- C8CrMo3W4 (Amm2): MN15-L density of states within about 0.4 eV of the Fermi level 0.200 states/eV per atom
- NbO8TiV2 (Pm), sulfur-for-oxygen substitution (S_O) (site 4 of 8), 1 in 16: HISS net spin moment of the cell 4 μB, largest spin moment on one atom 1.385 μB
- TiTa4Nb5 (P4/mmm), (110) surface, 9.3 Å film: DFT (PBEsol) work function 4.73 eV
- Zr3Sc5Fe2Co6 (C2): DFT (PBEsol) (remark: doubtful: it relaxed to a cell whose proportions differ from the given one's by over 8%) net moment 0.11 μB per atom
- Al8Mo3 (C2/m), tungsten-for-molybdenum substitution (W_Mo) (11-fold site), 1 in 9: r2SCAN meta-GGA (remark: doubtful: the average over energy may be far from the value at the Fermi level itself, and can even change the other way) density of states within about 0.4 eV of the Fermi level 0.170 states/eV per atom
- IrNiSi (P4/nmm): PET-OMat-S (machine-learned potential) volume 12.6 Å³ per atom
- Ga4Pd3PtSr2 (P-4m2), lead-for-gallium substitution (Pb_Ga) (site 1 of 3), 1 in 16: r2SCAN+SOC density of states within about 0.4 eV of the Fermi level 0.475 states/eV per atom
- AuMnPd14 (P4/mmm): r2SCAN meta-GGA density of states within about 0.4 eV of the Fermi level 1.185 states/eV per atom, spin polarisation near the Fermi level -21.24 %, largest spin moment on one atom 4.325 μB